slab model of the monoclinic ZrO2 (001) surface (P21/c, free-standing, 6 cation layers), both in-plane lattice parameters strained by -3%, bare faces | r²SCAN+rVV10 (remark: the same calculation in HSE06 missed its lab check; the k-mesh can miss a band edge) | bulk-referenced ionization potential (average of the two surfaces) 7.95 eV
vacuum-separated ZrO2 (001) slab containing 6 cation planes and constructed from the non-centrosymmetric orthorhombic structure (space group Pca2_1), c as the polar axis, (1×2) cell, adsorbates: 2 OH⁻ (positive face) and 2 H⁺ (negative face), defects per 53 Å² cell: 2 Al_Zr and 1 V_O, dopant site: outermost cation layer at the positive polar face | one-shot HSE06 on r²SCAN+rVV10 orbitals and geometries (remark: not checked against measurements; includes a lasting rearrangement of the host; sensitive to the arrangement of H; the k-mesh can miss a band edge) | ionization potential E_vac − E_VBM at the positively polarized surface 7.66 eV | IP on the negative side of the polarization 6.72 eV | depth of the conduction band minimum below the vacuum level of the positive polar face 2.29 eV | depth of the conduction band minimum below the vacuum level of the negative polar face 1.35 eV | calculated bandgap (counting any surface states) 5.4 eV
a free-standing (001) film of 6 cation layers cut from tetragonal (P42/nmc) Hf0.5Zr0.5O2, indexed on a 3.6 × 3.6 × 5.2 Å cell, Hf and Zr in alternate planes, with 2 × (O added as a peroxide) on each face per 26 Å² cell | one-shot HSE06 on r²SCAN+rVV10 orbitals and geometries (remark: not checked against measurements; the k-mesh can miss a band edge) | IP (average of both sides) 8.82 eV | E_vac − E_CBM averaged over both faces 3.94 eV | calculated bandgap (counting any surface states) 4.9 eV
vacuum-separated HfO2 (011) slab containing 4 cation planes and constructed from the non-centrosymmetric orthorhombic structure (space group Pca2_1), polarization along c, 1 F⁻ adsorbed on the positive surface and 1 O replaced by F on the negative surface per 37 Å² cell | r²SCAN+rVV10 (remark: not checked against measurements; the k-mesh can miss a band edge) | ionization potential E_vac − E_VBM at the positively polarized surface 8.33 eV | IP on the negative side of the polarization 6.44 eV | depth of the conduction band minimum below the vacuum level of the positive polar face 3.81 eV | depth of the conduction band minimum below the vacuum level of the negative polar face 1.92 eV | calculated bandgap (counting any surface states) 4.5 eV
6-cation-layer rutile (P42/mnm) SnO2(100) slab in vacuum, clean slab | one-shot HSE06 on r²SCAN+rVV10 orbitals and geometries (remark: not checked against measurements; the k-mesh can miss a band edge) | IP (average of both sides) 9.21 eV
6-cation-layer rutile (P42/mnm) TiO2(100) slab in vacuum, both in-plane lattice parameters strained by -2%, bare faces | one-shot HSE06 on r²SCAN+rVV10 orbitals and geometries (remark: not checked against measurements; the k-mesh can miss a band edge) | IP (average of both sides) 8.75 eV
unsupported (110) thin film of fluorite-structured CeO2 (Fm-3m) with 8 cation layers, 2 × (O → 2 F) per face per cell, cell area 42 Å² | one-shot HSE06 on r²SCAN+rVV10 orbitals and geometries (remark: this method missed its lab check; the k-mesh can miss a band edge) | bulk-referenced ionization potential (average of the two surfaces) 9.98 eV